Calculated properties

| formula | symmetry | functional | result |
|---|---|---|---|
| Ba2NiPt4Sb3 | P-4m2, #115 | DFT-r2SCAN | sizes of spin moments (with spin-orbit coupling, Ni) 1.00 μB |
| Na4Cr3UO14 | P-1, #2 | DFT-r2SCAN | formation energy -2.2 eV/atom |
| CaMg8 | I4/mmm, #139 | DFT-r2SCAN | permittivity at 633 nm (ε1) -24; permittivity at 633 nm (ε2) 10 |
| Li2NpPuF8 | I-4, #82 | r2SCAN+U | other spins edge below the valence band top 0.40 eV; other spins edge above the conduction band bottom 1.46 eV |
| SrRh | Cmcm, #63 | DFT-r2SCAN | mean interband ε2 from 800 to 2500 nm 12 |
| K3TeCl | P2_1/m, #11 | r2SCAN with spin–orbit coupling | valence spin splitting 0.00 meV; valence spin splitting coefficient α 0.00 eV Å; conduction spin splitting 0.00 meV; conduction spin splitting coefficient α 0.00 eV Å |
| C3H9Cl4SSb | C2/c | DFT-HSE06 | calculated least direct gap 3.79 eV; calculated band gap with spin-orbit coupling 3.64 eV; calculated least direct gap with spin-orbit coupling 3.64 eV |
| BaMgGeS4 | P2_1/m, #11 | r2SCAN+rVV10 | distance to the next valence band 0.69 eV |
| BaNiCuZn | R3m, #160 | DFT-r2SCAN | quadrupole coupling size (Ni) 16.1 MHz; highest NQR line (Ni) 8.06 MHz; field gradient Vzz (Cu) 6.67 ×10²¹ V/m²; field gradient's asymmetry (Cu) 0.00; quadrupole coupling size (Cu) 35.5 MHz; highest NQR line (Cu) 17.7 MHz |
| Ba3CrPu2O9 | P3m1, #156 | r2SCAN+U | field gradient Vzz (Cr) 0.083 ×10²¹ V/m²; field gradient's asymmetry (Cr) 0.00; quadrupole coupling size (Cr) 0.302 MHz; highest NQR line (Cr) 0.151 MHz |
| Na3Pu2HfSe6 | C2/m, #12 | r2SCAN+rVV10 | magnetisation 0.43 T; spin polarisation at Fermi level 100 % |
| V2CrRu3 | Cmmm, #65 | DFT-r2SCAN | mean Bader charge (V) 1.14 e; mean Bader charge (Cr) 0.78 e; mean Bader charge (Ru) -1.02 e |